First-principles data

r2SCAN meta-GGA run on NpO2Cl2 (Pnma) finished: net magnetization = 0.00 μB per atom
r2SCAN meta-GGA run on SrCa3Rh (P-1) finished: ω_p = 2.54 eV, RMS Fermi velocity = 3.78 ×10⁵ m/s, ρ_0λ product = 30.6 ×10⁻¹⁶ Ω m², lowest Drude plasma frequency = 2.33 eV, maximum Drude plasma frequency = 2.70 eV, electrical resistivity times electron mean free path (ρ·λ) for transport along the best axis = 27.2 ×10⁻¹⁶ Ω m²
r2SCAN meta-GGA run on Li2ThAs2 (P-3m1) finished: volume = 22.4 Å³ per atom
r2SCAN meta-GGA run on Hf4RuIr3 (I4/mmm) finished: G = 65.8 GPa, modulus of elasticity = 178 GPa, Poisson coefficient = 0.35, theoretical density = 16.6 g cm⁻³, B = 196 GPa, A^U = 0.03
r2SCAN meta-GGA run on MgZnGa5 (P4/mmm) finished: absorption cross section per unit volume of a small sphere in water from 400 to 700 nm = 4.5 μm²/μm³, absorption cross section per unit volume of a small sphere in water from 700 to 1350 nm = 1.6 μm²/μm³
r2SCAN meta-GGA run on Zr4IrCu (Cmmm) finished: Zr 4d PDOS per atom integrated over occupied states = 3.1, occupied Zr 4d band centre relative to E_F = -1.87 eV, Ir 5d PDOS per atom integrated over occupied states = 8.0, occupied Ir 5d band centre relative to E_F = -3.34 eV, Cu 3d PDOS per atom integrated over occupied states = 9.7, occupied Cu 3d band centre relative to E_F = -3.43 eV
r²SCAN+rVV10 run on Li2CeSnBr8 (P-1) finished: Ce 5d PDOS per atom integrated over occupied states = 2.0, Ce 4f PDOS per atom integrated over occupied states = 1.0, occupied Ce 4f band center relative to the valence band maximum = -1.50 eV, Sn 5s PDOS per atom integrated over occupied states = 1.9, occupied Sn 5s band center relative to the valence band maximum = -4.89 eV, Sn 5p PDOS per atom integrated over occupied states = 1.4
r2SCAN meta-GGA run on CaScAuSn (F-43m) finished: Bader partial charge averaged over Ca sites = 1.34 e, Bader partial charge averaged over Sc sites = 1.53 e, Bader partial charge averaged over Au sites = -1.46 e, Bader partial charge averaged over Sn sites = -1.41 e